Computed values

## non-crystalline In-Zn oxide of metal composition In:Zn = 1:1, In atom (bonded to 5 O; 3.51 Å from the defect) at interstitial H (charge -1; as a hydroxyl; nearest metals Zn at 2.2 Å, Zn at 2.4 Å, In at 2.6 Å, In at 2.6 Å and In at 2.7 Å)
r2SCAN meta-GGA results
remark: not checked against measurements; a learned potential made the glass; metals trap two of the electrons, and in HSE06 such forms are almost never as stable as charge +1; includes a lasting rearrangement of the glass; without the cell's charged background, about 0.2 eV higher per unit of positive charge; with the core hole its sign may differ
initial-state In 1s binding-energy shift (relative to its element's mean in the defect-free film): -0.35 eV
initial-state In 1s binding-energy shift (relative to the same atom without the defect): -0.15 eV

## amorphous In-Ga-Zn oxide (In:Ga:Zn = 10:1:1), In atom (bonded to 5 O; 3.64 Å from the defect) at interstitial H (charge +1; as a hydroxyl; nearest metals In at 2.7 Å, In at 2.7 Å, In at 2.8 Å, In at 2.8 Å and In at 2.9 Å)
r2SCAN meta-GGA results
remark: not checked against measurements; a learned potential made the glass; without the cell's charged background, about 0.2 eV higher per unit of positive charge; with the core hole its sign may differ
initial-state In 1s binding-energy shift (relative to its element's mean in the defect-free film): -0.17 eV
initial-state In 1s binding-energy shift (relative to the same atom without the defect): 0.03 eV

## glassy InGaZnO4, In atom (bonded to 6 O; 2.76 Å from the defect) at interstitial H (charge -1; as a hydroxyl; nearest metals In at 2.5 Å, Ga at 2.6 Å, Ga at 2.7 Å, In at 2.8 Å and Ga at 2.9 Å)
r2SCAN meta-GGA results
remark: not checked against measurements; a learned potential made the glass; metals trap two of the electrons, and in HSE06 such forms are almost never as stable as charge +1; without the cell's charged background, about 0.2 eV higher per unit of positive charge; with the core hole its sign may differ
initial-state In 1s binding-energy shift (relative to its element's mean in the defect-free film): 0.00 eV
initial-state In 1s binding-energy shift (relative to the same atom without the defect): 0.15 eV

## non-crystalline In-Ga oxide of metal composition In:Ga = 1:1, In atom (bonded to 6 O; 3.54 Å from the defect) at an O vacancy holding one H (charge -1; as H on metal; the missing O was bonded to 3 In and 1 Ga; nearest metals In at 2.0 Å, Ga at 2.1 Å, In at 2.2 Å, In at 2.4 Å and Ga at 3.2 Å)
r2SCAN meta-GGA results
remark: not checked against measurements; a learned potential made the glass; it may ionize in a larger cell; metals trap two of the electrons, and in HSE06 such forms are almost never as stable as charge +1; without the cell's charged background, about 0.2 eV higher per unit of positive charge; with the core hole its sign may differ
initial-state In 1s binding-energy shift (relative to its element's mean in the defect-free film): 0.03 eV
initial-state In 1s binding-energy shift (relative to the same atom without the defect): 0.09 eV

## In-Ga-Zn oxide (amorphous, 5:1:3 metal atomic ratio), In atom (bonded to 5 O; 3.11 Å from the defect) at interstitial H (charge -1; as a hydroxyl; nearest metals Zn at 2.6 Å, In at 2.8 Å, In at 2.9 Å, In at 3.1 Å and In at 3.1 Å)
r2SCAN meta-GGA results
remark: not checked against measurements; a learned potential made the glass; metals trap two of the electrons, and in HSE06 such forms are almost never as stable as charge +1; includes a lasting rearrangement of the glass; without the cell's charged background, about 0.2 eV higher per unit of positive charge; with the core hole its sign may differ
initial-state In 1s binding-energy shift (relative to its element's mean in the defect-free film): -0.03 eV
initial-state In 1s binding-energy shift (relative to the same atom without the defect): 0.09 eV

## amorphous In-Ga-Zn oxide (In:Ga:Zn = 4:2:3), In atom (neighbours O at 2.09, 2.11, 2.12, 2.15 and 2.17 Å; nearest metal Zn at 3.07 Å; 3.59 Å from the defect) at interstitial H (charge +1; as a hydroxyl; nearest metals Zn at 2.3 Å, In at 2.6 Å, In at 2.6 Å, Zn at 2.6 Å and In at 3.0 Å)
r2SCAN meta-GGA results
remark: not checked against measurements; a learned potential made the glass; the structure isn't a minimum in HSE06; includes a lasting rearrangement of the glass; without the cell's charged background, about 0.2 eV higher per unit of positive charge; with the core hole its sign may differ
initial-state In 1s binding-energy shift (relative to its element's mean in the defect-free film): -0.14 eV
initial-state In 1s binding-energy shift (relative to the same atom without the defect): -0.32 eV

## amorphous In-Ga-Zn oxide (In:Ga:Zn = 3:1:1), In atom (with a share of the trapped electrons; neighbours O at 2.06, 2.27, 2.27 and 2.65 Å; nearest metal Ga at 2.91 Å; 3.59 Å from the defect) at interstitial H (charge -1; as a hydroxyl; nearest metals Ga at 2.4 Å, Zn at 2.7 Å, Ga at 2.8 Å, Zn at 2.8 Å and Zn at 3.0 Å)
r2SCAN meta-GGA results
remark: not checked against measurements; a learned potential made the glass; it may ionize in a larger cell; metals trap two of the electrons, and in HSE06 such forms are almost never as stable as charge +1; includes a lasting rearrangement of the glass; without the cell's charged background, about 0.2 eV higher per unit of positive charge; with the core hole its sign may differ
initial-state In 1s binding-energy shift (relative to its element's mean in the defect-free film): -0.03 eV
initial-state In 1s binding-energy shift (relative to the same atom without the defect): 0.04 eV

## In-Ga-Zn oxide (amorphous, 2:1:1 metal atomic ratio), In atom (bonded to 5 O; 2.63 Å from the defect) at interstitial H (charge -1; as H on metal; nearest metals Zn at 1.6 Å, Zn at 1.7 Å, In at 2.6 Å, Ga at 2.9 Å and Zn at 3.2 Å)
r2SCAN meta-GGA results
remark: not checked against measurements; a learned potential made the glass; usually not the lowest form at this charge; includes a lasting rearrangement of the glass; without the cell's charged background, about 0.2 eV higher per unit of positive charge; with the core hole its sign may differ
initial-state In 1s binding-energy shift (relative to its element's mean in the defect-free film): 0.45 eV
initial-state In 1s binding-energy shift (relative to the same atom without the defect): 0.21 eV

## In-Ga-Zn oxide (amorphous, 2:3:1 metal atomic ratio), In atom (bonded to 5 O; to 6 O without the defect; 2.18 Å from the defect) at an O vacancy (charge +2; the missing O was bonded to 1 In and 2 Ga; nearest metals In at 2.2 Å, Ga at 2.2 Å, Ga at 2.3 Å, In at 3.4 Å and Zn at 3.4 Å)
r2SCAN meta-GGA results
remark: not checked against measurements; a learned potential made the glass; without the cell's charged background, about 0.2 eV higher per unit of positive charge; with the core hole its sign may differ
initial-state In 1s binding-energy shift (relative to its element's mean in the defect-free film): 0.40 eV
initial-state In 1s binding-energy shift (relative to the same atom without the defect): 0.47 eV

## non-crystalline In-Zn oxide of metal composition In:Zn = 1:3, In atom (bonded to 5 O; 3.49 Å from the defect) at an O vacancy holding one H (charge -1; as H on metal; the missing O was bonded to 1 In and 3 Zn; nearest metals Zn at 1.5 Å, Zn at 2.0 Å, Zn at 2.1 Å, In at 2.1 Å and In at 3.5 Å)
r2SCAN meta-GGA results
remark: not checked against measurements; a learned potential made the glass; it may ionize in a larger cell; metals trap two of the electrons, and in HSE06 such forms are almost never as stable as charge +1; without the cell's charged background, about 0.2 eV higher per unit of positive charge; with the core hole its sign may differ
initial-state In 1s binding-energy shift (relative to its element's mean in the defect-free film): 0.01 eV
initial-state In 1s binding-energy shift (relative to the same atom without the defect): 0.13 eV

## glassy In2O3, In atom (neighbours O at 2.08, 2.16, 2.17, 2.21 and 2.26 Å; H at 1.98 Å; nearest metal In at 3.30 Å; 1.98 Å from the defect) at an O vacancy holding one H (charge +1; as H on metal; the missing O was bonded to 3 In; nearest metals In at 2.0 Å, In at 2.2 Å, In at 2.5 Å, In at 3.2 Å and In at 3.7 Å)
r2SCAN meta-GGA results
remark: not checked against measurements; a learned potential made the glass; without the cell's charged background, about 0.2 eV higher per unit of positive charge; with the core hole its sign may differ
initial-state In 1s binding-energy shift (relative to its element's mean in the defect-free film): -0.01 eV
initial-state In 1s binding-energy shift (relative to the same atom without the defect): 0.40 eV

## In-Ga-Zn oxide (amorphous, 1:2:1 metal atomic ratio), In atom (bonded to 5 O; 3.78 Å from the defect) at an O vacancy holding one H (charge +1; as H on metal; the missing O was bonded to 1 In and 2 Ga; nearest metals Ga at 1.8 Å, In at 1.9 Å, Ga at 2.2 Å, Ga at 3.6 Å and Ga at 3.7 Å)
r2SCAN meta-GGA results
remark: not checked against measurements; a learned potential made the glass; includes a lasting rearrangement of the glass; without the cell's charged background, about 0.2 eV higher per unit of positive charge; with the core hole its sign may differ
initial-state In 1s binding-energy shift (relative to its element's mean in the defect-free film): 0.11 eV
initial-state In 1s binding-energy shift (relative to the same atom without the defect): -0.01 eV